{"compound": "barium gold selenide (BaAu2Se4)", "space_group": "I41/a, No. 88", "method": "PBEsol", "remark": "doubtful", "hole mass (harmonic mean over directions) [m_e]": 2.379}
{"compound": "SnS2", "system": "sheet, +3% biaxial strain in its plane", "method": "rSCAN", "remark": "doubtful", "hole mass (harmonic mean over directions) [m_e]": 1.824}
{"compound": "hexagonal boron nitride", "system": "under uniaxial strain of -2% in the [11-20] direction", "method": "PBE", "remark": "doubtful", "hole mass (harmonic mean over directions) [m_e]": 0.947}
{"compound": "rubidium telluride", "space_group": "P63/mmc, No. 194", "system": "at a pressure of 1.5 GPa", "method": "revPBE+D3(BJ)", "hole mass (harmonic mean over directions) [m_e]": 0.479}
{"compound": "SnSi7C8", "space_group": "R3m, No. 160", "method": "PBE", "hole mass (harmonic mean over directions) [m_e]": 0.615}
{"compound": "zinc gallium aluminum oxide (Zn2Ga3AlO8)", "space_group": "R-3m, No. 166", "system": "+0.75% (0001) biaxial strain", "method": "PBE", "remark": "doubtful", "hole mass (harmonic mean over directions) [m_e]": 2.089}
{"compound": "copper scandium gallium oxide (Cu2ScGaO4)", "space_group": "P-3m1, No. 164", "method": "PBEsol", "remark": "doubtful", "hole mass (harmonic mean over directions) [m_e]": 1.322}
{"compound": "GeC3O8", "space_group": "C2, No. 5", "system": "+4.5% biaxial strain in (001), no Poisson relaxation", "method": "PBEsol", "hole mass (harmonic mean over directions) [m_e]": 2.117, "energy relative to the unstrained cell [meV/atom]": 19.52, "mean in-plane stress, positive in tension [GPa]": 7.606}
{"compound": "Sb2WO6", "space_group": "Aea2", "method": "PBEsol", "hole mass (harmonic mean over directions) [m_e]": 1.882}
{"compound": "Ga2AlP3", "space_group": "P3m1", "method": "LDA", "hole mass (harmonic mean over directions) [m_e]": 0.235}
{"compound": "Mg2ZnHgSTe3", "space_group": "Pmm2", "system": "+1% biaxial strain in the (001) plane", "method": "PBEsol", "hole mass (harmonic mean over directions) [m_e]": 0.531, "energy relative to the unstrained cell [meV/atom]": 0.745, "mean in-plane stress, positive in tension [GPa]": 0.421}
{"compound": "Sc3In2N5", "space_group": "I4/mmm", "method": "r2SCAN", "hole mass (harmonic mean over directions) [m_e]": 0.543, "shear modulus (Hill average) [GPa]": 132.7, "Young's modulus (Hill average) [GPa]": 326.3, "elastic constant C11 [GPa]": 404.1, "elastic constant C12 [GPa]": 76.68}
{"compound": "BSbO4", "space_group": "I41/amd, No. 141", "method": "r2SCAN", "hole mass (harmonic mean over directions) [m_e]": 1.734}
{"compound": "Mg3Se2Te", "space_group": "P3m1, No. 156", "method": "PBEsol", "hole mass (harmonic mean over directions) [m_e]": 0.522}
{"compound": "cubic K3Sb", "space_group": "Fm-3m", "system": "at 2 GPa", "method": "r2SCAN", "remark": "doubtful", "hole mass (harmonic mean over directions) [m_e]": 1.026}
{"compound": "gallium aluminum oxide (GaAlO3)", "space_group": "R3m, No. 160", "method": "PBE+D4", "hole mass (harmonic mean over directions) [m_e]": 0.775}
{"compound": "LAO", "space_group": "Imma, No. 74", "system": "-1% (001) biaxial strain", "method": "PBE+D3", "remark": "doubtful", "hole mass (harmonic mean over directions) [m_e]": 1.024}
{"compound": "selenium", "space_group": "P3121, No. 152", "system": "-1.5% (0001) biaxial strain", "method": "r²SCAN+rVV10", "remark": "doubtful", "hole mass (harmonic mean over directions) [m_e]": 0.343, "experimental value": "unstrained Se (trigonal, P3121): hole mass = 1.4 m_e (density-of-states)"}
{"compound": "Sn3N4", "space_group": "P31c", "method": "PBEsol", "remark": "doubtful", "hole mass (harmonic mean over directions) [m_e]": 1.450}
{"compound": "gallium telluride", "system": "nanosheet", "method": "PBE+D4", "hole mass (harmonic mean over directions) [m_e]": 2.211}
{"compound": "α-BeCl2", "space_group": "Ibam", "system": "+2.4% biaxial strain in the (001) plane", "method": "PBEsol+D3", "hole mass (harmonic mean over directions) [m_e]": 3.334}
{"compound": "beryllium bromide", "space_group": "Ibam, No. 72", "method": "PBE+D3", "hole mass (harmonic mean over directions) [m_e]": 2.546}
{"compound": "NaLi3H4", "space_group": "Pmmm", "system": "+1.5% biaxial strain in the (100) plane", "method": "mBJ", "remark": "doubtful", "hole mass (harmonic mean over directions) [m_e]": 1.633}
{"compound": "Zn2HfSiO6", "space_group": "R3, No. 146", "system": "at a pressure of 4 GPa", "method": "rev-vdW-DF2", "remark": "doubtful", "hole mass (harmonic mean over directions) [m_e]": 2.825}
{"compound": "hafnium titanium oxide (HfTi3O8)", "space_group": "C2/m, No. 12", "system": "under uniaxial strain of +3% in the [010] direction", "method": "PBE", "hole mass (harmonic mean over directions) [m_e]": 1.921}
{"compound": "indium aluminum nitride (InAl7N8)", "space_group": "Cm, No. 8", "method": "mBJ", "hole mass (harmonic mean over directions) [m_e]": 1.191}
{"compound": "cadmium zinc niobium selenide (CdZnNb2Se7)", "space_group": "C2, No. 5", "method": "PBE", "hole mass (harmonic mean over directions) [m_e]": 0.434}
{"compound": "Ga5AlN6", "space_group": "Cm", "system": "-3.6% uniaxial strain along [010], other dimensions held", "method": "LDA", "hole mass (harmonic mean over directions) [m_e]": 0.497}
{"compound": "barium calcium zirconium oxide (BaCaZr2O6)", "space_group": "Amm2, No. 38", "method": "PBE", "remark": "doubtful", "hole mass (harmonic mean over directions) [m_e]": 1.808}
{"compound": "SnPtS4", "space_group": "C2/m", "method": "PBE+D3(BJ)", "remark": "doubtful", "hole mass (harmonic mean over directions) [m_e]": 0.598}
{"compound": "strontium lead titanium oxide (SrPbTi2O6)", "space_group": "Pmm2, No. 25", "system": "-0.75% (010) biaxial strain", "method": "PBEsol", "remark": "doubtful", "hole mass (harmonic mean over directions) [m_e]": 0.899}
{"compound": "strontium metaniobate", "space_group": "P4/mmm, No. 123", "system": "+0.75% (001) biaxial strain", "method": "PBEsol", "remark": "doubtful", "hole mass (harmonic mean over directions) [m_e]": 1.428}